DFT results

Calculations on a stack of MoSe2, MoSe2 and WSe2 (bottom to top) in AbA CaC AcA stacking (sites lettered from the bottom, anions in capitals, strained to a common lattice) with r²SCAN+rVV10 (remark: not checked against measurements) yield an interlayer charge transfer (electrons moving from layer 1 up to layer 2) of -1.59 ×10¹² cm⁻² and an interlayer charge transfer (electrons moving from layer 2 up to layer 3) of -0.95 ×10¹² cm⁻².
With r²SCAN+rVV10, we obtain for a mirror-symmetric WS2/MoS2/WS2 trilayer in the AbA/BcB/AbA configuration (sites labeled bottom to top, uppercase for anions and lowercase for cations, strained to the same lattice parameter) (remark: not checked against measurements) an interlayer charge transfer (electrons moving from layer 1 up to layer 2) of 2.59 ×10¹² cm⁻² and an interlayer charge transfer (electrons moving from layer 2 up to layer 3) of -2.59 ×10¹² cm⁻².